{"compound": "monoclinic Ba3P2Se8", "space_group": "P2_1/c", "system": "point defect Se(i), at the chemical potential limit most favorable to the defect", "method": "r²SCAN+rVV10 with HSE06 band edges", "formation energy with Fermi level in mid gap [eV]": 1.06}
{"compound": "orthorhombic ordered BaTe0.25Se0.5S0.25(001) slab", "space_group": "Imma", "system": "terminated by Ba2SeS over Ba2TeSe and, on the other side, terminated by Ba2TeSe over Ba2SeS", "method": "r²SCAN+rVV10", "mean surface energy [J/m²]": 0.41, "filled surface states above valence top [eV]": 0.29, "mean tensile surface stress averaged over directions [N/m]": 0.6}